Calculated properties

Calculations on the point defect Bi_Sn in rhombohedral Cd2HfSnO6 [R3] (1 in 4) with r2SCAN+rVV10 (remark: doubtful) yield a cell spin magnetic moment of 0.926 μ_B. With PBEsol, we obtain for Te substituting for Cl in Cs2MgMnCl6 [I4/mmm] (1 in 18) a cell spin magnetic moment of 14 μ_B and a largest local magnetic moment (spin contribution) of 4.406 μ_B. Calculations on the point defect Al_Ge in tetragonal Cs2GeF2Cl4 [I4/mmm] (1 in 4) with WC (remark: doubtful) yield a cell spin magnetic moment of 0.000 μ_B and a largest local magnetic moment (spin contribution) of 0.000 μ_B. With HSE06, we obtain for the point defect V_O^{0} (site 3 of 3) in orthorhombic NaTaO3 (sodium tantalum oxide) [Cmcm] (40-atom cell) (remark: doubtful) a cell spin magnetic moment of 2 μ_B.